crystal & symmetry & functional & result \\
\hline
monoclinic Sr$_2$MgAg$_2$ intermetallic & C2/m & DFT-r2SCAN & principal component of the electric field gradient at the magnesium site 0.21 ×10²¹ V/m²; asymmetry parameter of the electric field gradient at Mg 0.78; magnitude of e²qQ/h at the Mg site 1.02 MHz; highest Mg NQR frequency 0.281 MHz \\
orthorhombic Ca$_6$Ag$_5$Zn intermetallic & Cmmm & DFT-r2SCAN & absorptive part of the interband relative permittivity at 0.5 eV 19; absorptive part of the interband relative permittivity at 0.75 eV 5.9; absorptive part of the interband relative permittivity at 1 eV 3.5; absorptive part of the interband relative permittivity at 1.25 eV 4.1; absorptive part of the interband relative permittivity at 1.5 eV 4.6; absorptive part of the interband relative permittivity at 2 eV 7.2 \\
rhombohedral Ca$_2$Pd$_3$P (calcium palladium phosphide) & R-3m & DFT-r2SCAN & average Bader charge of Ca 1.35 e; average Bader charge of Pd -0.67 e; average Bader charge of P -0.68 e \\
monoclinic BaZnP (barium zinc phosphide) & C2/m & r2SCAN+rVV10 & Ba 5d projected DOS at the Fermi level (states/eV per Ba atom) 0.25; Zn 3d projected DOS at the Fermi level (states/eV per Zn atom) 0.003; P 3p projected DOS at the Fermi level (states/eV per P atom) 0.063 \\
cubic HfMn$_4$In intermetallic & F-43m & DFT-r2SCAN & per-atom electron population of the occupied In(5p) states 2.8; normalized first moment of the occupied In 5p projected density of states about E$_F$ -3.31 eV \\
Na2PaBr6 & P-31c & DFT-HSE06 & calculated minimum direct band gap 3.39 eV \\
hexagonal CsMo$_3$Te$_3$ (cesium molybdenum telluride) & P6$_3$/m & r2SCAN+rVV10 & calculated SOC-corrected band gap 0.00 eV \\
Li2CdSn & Fm-3m & DFT-r2SCAN & g(E$_F$) 0.30 per eV per atom \\
tetragonal Tl$_2$AgPdF$_6$ (thallium silver palladium fluoride) & I4/m & DFT-r2SCAN & DOS(E$_F$) (with SOC) 0.13 per eV per atom \\
orthorhombic MgHfN$_2$ (magnesium hafnium nitride) & Pnma & DFT-r2SCAN & per-atom electron population of the occupied Hf(5d) states 2.1; hafnium 5d band centre (filled states only, valence band top at zero) -3.29 eV; per-atom electron population of the occupied N(2p) states 4.5; nitrogen 2p band centre (filled states only, valence band top at zero) -2.64 eV \\
hexagonal Sc$_3$Zr$_3$MnTe$_2$ (scandium zirconium manganese telluride) & P-62m & DFT-r2SCAN & principal component of the electric field gradient at the tellurium site -5.19 ×10²¹ V/m²; asymmetry parameter of the electric field gradient at Te 0.06 \\
triclinic C$_{11}$H$_{19}$Cl$_2$NO$_3$RuS$_2$ & P-1 & r2SCAN+rVV10 & principal component of the electric field gradient at the nitrogen site -5.66 ×10²¹ V/m²; asymmetry parameter of the electric field gradient at N 0.15; magnitude of e²qQ/h at the N site 2.80 MHz; highest N NQR frequency 2.21 MHz; principal component of the electric field gradient at the ruthenium site 6.42 ×10²¹ V/m²; asymmetry parameter of the electric field gradient at Ru 0.92 \\
La3Y2Sb3 & P63/mcm & r2SCAN+rVV10 & g(E$_F$) 0.74 per eV per atom \\
orthorhombic MgZrZnGa intermetallic & Pmmm & DFT-r2SCAN & shortest Mg–Zn bond length 2.87 Å; shortest Zr–Ga bond length 2.87 Å \\
rhombohedral Lu(OH)$_3$ (lutetium hydroxide) & R-3 & DFT-r2SCAN & basal-plane hole effective mass 3.0 m_e; m$_h$* (∥ c) 3.0 m_e \\
monoclinic Na$_2$O$_2$·8H$_2$O & C2/c & r2SCAN+rVV10 & 11 component of the elastic stiffness tensor in Voigt notation 56.0 GPa; 12 component of the elastic stiffness tensor in Voigt notation 26.7 GPa; 13 component of the elastic stiffness tensor in Voigt notation 22.3 GPa; 22 component of the elastic stiffness tensor in Voigt notation 59.5 GPa; 23 component of the elastic stiffness tensor in Voigt notation 20.6 GPa; 33 component of the elastic stiffness tensor in Voigt notation 37.8 GPa \\
monoclinic Zr$_5$Te$_8$ (zirconium telluride) & C2/m & DFT-HSE06 & calculated E$_g$ 0.0 eV \\
trigonal Sc$_4$CSb$_2$N & P-3m1 & DFT-r2SCAN & shortest Sc–N bond length 2.28 Å; shortest Sc–C bond length 2.29 Å; shortest Sc–Sb bond length 3.01 Å \\
orthorhombic CaLaCr$_2$O$_6$ (calcium lanthanum chromium oxide) & Pmn2$_1$ & r2SCAN+U shifted to the HSE06 gap & n$_∞$ 2.70; electronic contribution to the dielectric constant 7.30; optical birefringence (λ → ∞) 1.084; optical anisotropy Δn (589 nm) 1.415; E$_{onset}$ (direct absorption, α = 1/μm) 1.68 eV; calculated excess of the optical onset over the energy gap 0.03 eV \\
monoclinic Sr$_3$CaPt intermetallic & C2/c & r2SCAN+rVV10 & principal component of the electric field gradient at the calcium site 1.91 ×10²¹ V/m²; asymmetry parameter of the electric field gradient at Ca 0.70; magnitude of e²qQ/h at the Ca site 1.89 MHz; highest Ca NQR frequency 0.383 MHz \\
Y3MgN & Cmmm & DFT-r2SCAN & ρλ along the worst axis 82.9 ×10⁻¹⁶ Ω m² \\
cubic EuMgRuH$_6$ (europium magnesium ruthenium hydride) & F-43m & DFT-r2SCAN & fully spin-polarised energy range at the top of the valence band 2.76 eV; opposite-spin CBM relative to the overall CBM 0.09 eV \\
rhombohedral Mg$_4$PtCu$_2$ intermetallic & R-3m & DFT-r2SCAN & CIE 1976 lightness 88; a* value -1; color parameter b* 3; chroma C* 3 \\
rhombohedral ordered Ba$_{0.8}$Sr$_{0.2}$HfO$_3$ & R-3m & r2SCAN+SOC & spin splitting ΔE$_{VB}$ 0.00 meV; valence-band spin-splitting strength α$_v$ 0.00 eV Å; Δ$_{SO}$ (conduction band) 0.27 eV; conduction-band spin splitting 0.00 meV; conduction-band spin-splitting coefficient α 0.00 eV Å \\